Simulation summary

Formula	Space group	System	Functional	Remark	Result
tetragonal Ga2Te5	I4/m, No. 87	ε_[001] = +2.4%, uniaxial	PBEsol	without LO-TO splitting	highest optical phonon frequency at Γ 223 cm⁻¹
orthorhombic Sb2O5	Fdd2, No. 43	biaxial ε_∥ = -2%, (001) plane	PBEsol	without LO-TO splitting	highest optical phonon frequency at Γ 835 cm⁻¹
CsRb2AuC4N4	Cc	-	HISS+SOC	doubtful: the cell isn't fully relaxed	ΔE_mix vs. R3c Cs3AuC4N4 and R3c Rb3AuC4N4 2.755 meV atom⁻¹
rhombohedral TlInBr3	R3, No. 146	-	PET-OMAD-S (machine-learned potential)	-	incompressibility 18 GPa